DFT results

Crystal; Space group; System; Theory; Remark; Result
alpha-quartz SiO₂; P3₂21; boron–copper defect pair (B(Si)–Cuᵢ), charge +1, spin 1/2, about C1 symmetry, nucleus: B with 4 O at 1.39 to 1.59 Å and 1 Cu at 2.53 Å, part of the defect, 2.53 Å from the atom with the most spin; HSE06; in a test radical the isotropic part was over 25% off the all-electron value; "principal ¹¹B hyperfine value (smallest in size) 0.10 MHz; principal ¹¹B hyperfine value (middle in size) -3.19 MHz; principal ¹¹B hyperfine value (largest in size) -4.40 MHz; core-polarization part of the isotropic ¹¹B hyperfine coupling 0.18 MHz"
a-InGaZnO₄ at a low density of 5.53 g/cm³; -; "O atom (neighbours Ga at 1.82 Å (which has 3 O), Zn at 1.89 Å (4 O), Zn at 1.97 Å (4 O); 3.32 Å from the defect) at an O vacancy (charge +1; the missing O was bonded to 2 In and 1 Ga; nearest metals In at 2.0 Å, Ga at 2.0 Å, In at 2.7 Å, Ga at 2.9 Å and Zn at 3.3 Å)"; r2SCAN; "a learned potential made the glass; this form is never the stable one in HSE06"; "net s spin on the atom (in its PAW sphere) 0.004 electrons; net p spin on the atom (in its PAW sphere) 0.063 electrons"